RPBE//rev-vdW-DF2 gives CH2CC(ads) → CHCC(ads) + H(ads) on the Co(0001) surface an activation barrier from the adsorbed reactant of 1.00 eV.